Formula, Space group, Method, Result
CsKNbSe2S, "C2/m, #12", HSE, calculated VBM–CBM gap 1.74 eV
MgAlTiS4, "Imma, #74", r2SCAN shifted to the HSE06 gap, "calculated excess of the optical onset over the energy gap 0.14 eV; absorption threshold for vertical transitions at α = 10 μm⁻¹ 2.37 eV; linear absorption coefficient (direct transitions, 589 nm) 3.2 per μm; ideal PCE at 0.5 μm absorber thickness (direct transitions only) 22.8 %"